Computed values

We ran ωB97M-V/SMD//B3LYP-D4 on the bond-breaking attack of water aided by ethylenediamine on the Si–Si bond of the Si model cluster Si(OH)3-SiH3 in aqueous solution (explicit solvation by 3 further H2O, 1 mol dm⁻³ etchant, by an associative mechanism) (remark: this method missed its lab check) and found that its Gibbs free energy change at 25 °C from the separated reactants to transition state 4 (H-transfer step) is 12.2 kJ/mol and its G(product complex) − G(separated reactants) at 25 °C is -110.4 kJ/mol.
We ran LC-ωPBE-D3(BJ)/SMD//B3LYP-D4 on the aqueous cleavage of the Si-O bond of SiF3-OSi(OH)F2 (a cluster model of SiO2) by HF (3 further explicit waters, etchant at 1 mol/L, associative path) (remark: this method missed its lab check) and found that its free energy of the fourth transition state (Si–O bond breaking with hydrogen transfer) with respect to the isolated reactants at 25 °C is 9.8 kJ/mol and its G(product complex) − G(separated reactants) at 25 °C is 6.0 kJ/mol.
When the cleavage of the Si–O bond in the borosilicate glass model cluster SiF3–OB(OH)2 by aqueous F⁻ (explicit solvation by 3 further H2O, 1 mol dm⁻³ etchant, by an associative mechanism) is calculated with DLPNO-CCSD(T)/CBS//B3LYP-D4 plus ωB97M-V/SMD solvation (remark: this method missed its lab check), the relative Gibbs energy of TS4 (Si-O bond breaking, 25 °C, separated reactants set to zero) is -14.8 kJ/mol and the G(product complex) − G(separated reactants) at 25 °C is -38.7 kJ/mol.
When the aqueous cleavage of the B-N bond of B(OH)2-NHBH2 (a cluster model of boron nitride) by HF with H3O⁺ (1 M pre-complexed etchant, +3 explicit H2O, associative route) is calculated with LC-ωPBE-D3(BJ)/SMD//B3LYP-D4 (remark: this method missed its lab check), the free energy of the fourth transition state (B–N bond breaking with hydrogen transfer) with respect to the isolated reactants at 25 °C is 40.0 kJ/mol and the G(product complex) − G(separated reactants) at 25 °C is 0.7 kJ/mol.
We ran ωB97M-V/C-PCM//B3LYP-D4 on the aqueous cleavage of the Si-O bond of SiF3-OSi(OH)3 (a cluster model of SiO2) by HO2⁻ (keeping its O-O bond) (3 further explicit waters, etchant at 1 mol/L, associative path) (remark: this method missed its lab check) and found that its ΔG‡ of TS4 measured from the separated reactants at 25 °C (step with 2 H transfers) is -18.6 kJ/mol, its relative Gibbs energy of intermediate 4 (adduct, 25 °C, separated reactants taken as zero) is -22.6 kJ/mol, its free energy of intermediate 5 (adduct) at 25 °C with respect to the separated reactants is -41.9 kJ/mol, its Gibbs free energy of TS6 (Si-O bond cleavage) relative to the separated reactants at 25 °C is -35.3 kJ/mol and its G(product complex) − G(separated reactants) at 25 °C is -63.0 kJ/mol.
When neutral hydrolysis of the Si–N bond in SiH2(NH2)-NHSiH3 (a cluster model of H-rich nitride or polysilazane) in aqueous solution (3 additional explicit water molecules, pure water, associative mechanism) is calculated with LC-ωPBE-D3(BJ)/SMD//B3LYP-D4 (remark: this method missed its lab check; no saddle was found, so a constrained structure stands in for it), the relative Gibbs energy of TS4 (Si-N bond breaking, 25 °C, separated reactants set to zero) is 8.7 kJ/mol.
When the aqueous cleavage of the Si-N bond of Si(NH2)2(OH)-NHSiH3 (a cluster model of silicon nitride) by H2O2 (keeping its O-O bond) (explicit solvation by 3 further H2O, 1 mol dm⁻³ etchant, by an associative mechanism) is calculated with LC-ωPBE-D3(BJ)/SMD//B3LYP-D4 (remark: this method missed its lab check), the relative Gibbs energy of TS4 (Si-N bond breaking, 25 °C, separated reactants set to zero) is 39.3 kJ/mol and the G(product complex) − G(separated reactants) at 25 °C is -31.8 kJ/mol.
We ran ωB97M-V/C-PCM//B3LYP-D4 on the cleavage of the Si–O bond by aqueous H2F3⁻ in the Si(OSiH3)F2-OSiH3 cluster model of SiO2 (explicit solvation by 3 further H2O, 1 mol dm⁻³ etchant, by an associative mechanism) (remark: this method missed its lab check) and found that its relative Gibbs energy of TS4 (Si-O bond breaking, 25 °C, separated reactants set to zero) is 18.4 kJ/mol and its G(product complex) − G(separated reactants) at 25 °C is 1.9 kJ/mol.
We ran ωB97M-V/SMD//B3LYP-D4 on acid attack by aqueous H3O⁺ on the silicon nitride model cluster Si(NH2)(OH)2-N(SiH3)2 with hydrolysis of its Si–N bond (explicit solvation by 3 further H2O, 1 mol dm⁻³ etchant, by an associative mechanism) (remark: this method missed its lab check) and found that its relative Gibbs energy of TS4 (Si-N bond breaking, 25 °C, separated reactants set to zero) is -3.6 kJ/mol and its G(product complex) − G(separated reactants) at 25 °C is -24.4 kJ/mol.
We ran LC-ωPBE-D3(BJ)/SMD//B3LYP-D4 on aqueous-phase Si–N bond breaking by NH3 in silicon nitride modeled by the Si(NH2)2(OH)-NHSiH3 cluster (explicit solvation by 3 further H2O, 1 mol dm⁻³ etchant, by an associative mechanism) (remark: this method missed its lab check) and found that its relative Gibbs energy of TS4 (Si-N bond breaking, 25 °C, separated reactants set to zero) is 79.6 kJ/mol and its G(product complex) − G(separated reactants) at 25 °C is 12.2 kJ/mol.
We ran LC-ωPBE-D3(BJ)/SMD//B3LYP-D4 on the aqueous-phase reaction of F⁻ with SiHF2-SiH3 (Si cluster model) that breaks the Si-Si bond (explicit solvation by 3 further H2O, 1 mol dm⁻³ etchant, by an associative mechanism) (remark: this method missed its lab check; in ωB97M-V/SMD it lies below a neighboring minimum, so is no barrier from that side) and found that its ΔG‡ of TS4 measured from the separated reactants at 25 °C (step with 2 H transfers) is 45.1 kJ/mol.
When the aqueous cleavage of the Ge-N bond of Ge(OH)3-NHGeH3 (a cluster model of germanium oxynitride) by F⁻ (explicit solvation by 3 further H2O, 1 mol dm⁻³ etchant, by an associative mechanism) is calculated with PBE0-D3(BJ)/SMD//B3LYP-D4 (remark: this method missed its lab check), the relative Gibbs energy of TS4 (Ge-N bond breaking, 25 °C, separated reactants set to zero) is 44.2 kJ/mol and the G(product complex) − G(separated reactants) at 25 °C is 11.5 kJ/mol.